Computed values

- Mo(110), with half a layer of O in threefold hollows (2×1), surface Mo atom (bonded to 10 Mo, and to F of the adsorbate; 1.1 Å below the adsorbate-free surface's top heavy atom) beside reacted MoF6 (split into F4Mo (on Mo and O) and 2 × F (on Mo)), coverage 0.89 per nm²: r²SCAN on r²SCAN+rVV10 geometries (remark: other products may be lower) Bader charge of Mo (ground state) 0.39 e, Bader charge of Mo (with the core hole, counting its charge) -0.04 e